DFT results

* quartz (SiO2) (P3221), point defect C_O, lowest-energy configuration for each charge state: r²SCAN (remark: not checked against measurements) relaxation volume of the defect with charge 0 11.0 Å3
* c-BN, point defect Sc_B, lowest-energy configuration for each charge state: HSE06 (remark: not checked against measurements) relaxation volume of the defect with charge 0 13.4 Å3, slope of the defect formation energy versus biaxial strain in the (001) plane (tensile positive) for charge state 0 -529 meV/%, formation energy change per unit tensile strain under [110] uniaxial stress, defect charge 0 -267 meV/%
* tetragonal GeO2, point defect Ag_Ge, lowest-energy configuration for each charge state: DD-r²SCAN (remark: not checked against measurements) relaxation volume at charge +1, Fermi level at the top of the valence band 4.9 Å3, Ω_rel for q = +1 with EF at the conduction-band minimum 13.2 Å3, strain derivative of the defect formation energy, dE_f/dε, for biaxial tension in the (001) plane, q = +1, EF at the VBM -68 meV/%, formation energy strain slope, uniaxial tension ∥ [100], q = +1, EF − E_VBM = 0 -18 meV/%
* InGaZnO4 (P2/m), Si on Ga's site next to interstitial O, with its cations ordered, in its lowest form at each charge: DD-r²SCAN (remark: not checked against measurements) relaxation volume at charge +1, Fermi level at the top of the valence band 5.4 Å3, Ω_rel for q = +1 with EF at the conduction-band minimum 9.0 Å3, strain derivative of the defect formation energy, dE_f/dε, for biaxial tension in the (001) plane, q = +1, EF at the VBM 78 meV/%, formation energy strain slope, uniaxial tension ∥ [100], q = +1, EF − E_VBM = 0 -19 meV/%
* monoclinic Ga2O3, C_O-Mg_Ga associate, lowest-energy configuration for each charge state: r²SCAN (remark: not checked against measurements) relaxation volume of the defect with charge 0 5.9 Å3
* cubic In2O3, point defect Si_i, at the lowest point of the migration energy curve: PBEsol (remark: not checked against measurements) relaxation volume at charge +4, Fermi level at the top of the valence band 27.4 Å3, Ω_rel for q = +4 with EF at the conduction-band minimum 48.6 Å3
* diamond cubic Si, Sb_Si-F_i associate, lowest-energy configuration for each charge state: r²SCAN (remark: the pair may not be bound) relaxation volume at charge +2, Fermi level at the top of the valence band 25.8 Å3, Ω_rel for q = +2 with EF at the conduction-band minimum 20.2 Å3, biaxial strain coefficient of the defect formation energy ((001) plane, tensile positive), lowest value over all orientations, charge state +2, Fermi energy at the valence-band edge -200 meV/%, maximum dE_f/dε over defect orientations for biaxial tensile strain in the (001) plane, q = +2, EF at the VBM -193 meV/%, rate of change of the formation energy with uniaxial-stress tensile strain along [110], q = +2, Fermi energy at the valence band edge, lowest value over orientations -138 meV/%, max ∂E_form/∂ε for [110] uniaxial stress, tension positive, maximum taken over orientations, charge state q = +2, εF = VBM -48 meV/%
* 4H-SiC, point defect Ti_i, lowest-energy configuration for each charge state: HSE06 (remark: not checked against measurements) relaxation volume at charge +2, Fermi level at the top of the valence band 12.1 Å3, Ω_rel for q = +2 with EF at the conduction-band minimum 12.9 Å3, strain derivative of the defect formation energy, dE_f/dε, for biaxial tension in the (001) plane, q = +2, EF at the VBM -435 meV/%, formation energy strain slope, uniaxial tension ∥ [100], q = +2, EF − E_VBM = 0 -172 meV/%